{"formula": "rock-salt ScBi", "sg": "Fm-3m", "xc": "GGA-PBEsol", "bulk modulus [GPa]": 65}
{"formula": "cubic ordered AlSb0.25As0.75", "sg": "P-43m, #215", "xc": "HSE06 hybrid DFT", "computed least direct gap [eV]": 1.36}
{"formula": "tetragonal BaTe3", "sg": "P-421m, #113", "xc": "r2SCAN+rVV10", "volume [Å³/atom]": 35.0}
{"formula": "tetragonal Mn2RaP2", "sg": "I4/mmm, #139", "xc": "r2SCAN meta-GGA", "free path beyond which half of the heat is carried at 300 K by the Boltzmann equation in r2SCAN [nm]": 31.7, "share of the heat-carrying phonons' scattering that is by four-phonon collisions at 300 K by the Boltzmann equation in r2SCAN [%]": 9.5}
{"formula": "monoclinic Ta2Ca2O7", "sg": "C2/m, #12", "xc": "r2SCAN meta-GGA", "electronic permittivity": 3.20, "lowest optical vibration at Γ [cm⁻¹]": 70, "highest vibration at Γ, with the longitudinal shift [cm⁻¹]": 950}
{"formula": "trigonal SnTe2", "sg": "P-3m1, #164", "xc": "r2SCAN meta-GGA", "shear modulus [GPa]": 11, "Young's modulus [GPa]": 27}
{"formula": "trigonal GdLa2O3", "sg": "P-3m1, #164", "xc": "HSE06 hybrid DFT", "computed band gap [eV]": 0.00}
{"formula": "trigonal NaKTeO3", "sg": "P-3, #147", "xc": "HSE06 hybrid DFT", "computed band gap [eV]": 4.70}
{"formula": "Nb2N3", "sg": "Pnma", "xc": "r2SCAN meta-GGA", "volume [Å³/atom]": 10.0}
{"formula": "cubic ordered In0.25Al0.75As", "sg": "P-43m, #215", "case": "(310) surface", "xc": "r2SCAN meta-GGA", "surface energy [J/m2]": 0.98}
{"formula": "monoclinic WCa2O5", "sg": "P21/c, #14", "case": "(21-1) surface", "xc": "r2SCAN+rVV10", "surface energy [J/m2]": 0.69}
{"formula": "Sc5N4", "sg": "I4/m", "xc": "r2SCAN meta-GGA", "bulk modulus [GPa]": 169}